Calculated properties

compound; symmetry; case; theory; remark; result
CdSe; P6_3mc, #186; Ag-on-Cd substitution, 2b site (1/3, 2/3, 0.25); r2SCAN+rVV10 with HSE06 band edges; further charges may be stable; "unpaired electrons (charge 0) 1; unpaired electrons (charge -1) 0.00"
HgAg2SiSe3S(110) surface; Cm, #8; terminated by a half layer of Hg, with Se beneath; r2SCAN+rVV10; -; "mean surface energy 0.41 J/m²; mean tensile surface stress averaged over directions 0.0 N/m"
V2Te2O9(110) surface; Fdd2, #43; O-terminated, with O, O, Te, VO, TeO, VO3 and 2 O beneath; DFT-r2SCAN; -; outer atoms move out from slab middle (O) 0.09 Å
BeH4P2O4; P4_12_12, #92; native H interstitial, chemical potential limit: equilibrium with host decomposition phases; r2SCAN+rVV10 with HSE06 band edges; -; "formation energy with Fermi level at valence band top (charge +1) -2.19 eV; formation energy with Fermi level at valence band top (charge 0) 1.91 eV; formation energy with Fermi level at valence band top (charge -1) 6.26 eV"